{"formula": "ZrCo₂Si₂ (zirconium cobalt silicide)", "sg": "I4/mmm", "xc": "RPBE", "remark": "not checked against measurements", "electron-phonon coupling strength λ": 0.211, "λtr (∥ a)": 0.236, "transport electron-phonon coupling constant λtr along c": 0.220, "logarithmically averaged phonon energy ħω_log [meV]": 23.4}
{"formula": "Al5W", "sg": "P6322", "xc": "r2SCAN meta-GGA", "remark": "not checked against measurements", "electron-phonon coupling strength λ": 0.169, "λtr (∥ a)": 0.164, "transport electron-phonon coupling constant λtr along c": 0.183, "logarithmically averaged phonon energy ħω_log [meV]": 25.7}
{"formula": "Y-Mg-Cu compound YMgCu₄", "sg": "F4̄3m", "xc": "r²SCAN+SOC", "remark": "not checked against measurements", "electron-phonon coupling strength λ": 0.254, "λtr": 0.255, "logarithmically averaged phonon energy ħω_log [meV]": 15.7}
{"formula": "Ru-Al compound Ru₂Al₃", "sg": "I4/mmm", "xc": "r2SCAN meta-GGA", "remark": "not checked against measurements", "electron-phonon coupling strength λ": 0.165, "λtr (∥ a)": 0.156, "transport electron-phonon coupling constant λtr along c": 0.187, "logarithmically averaged phonon energy ħω_log [meV]": 24.6}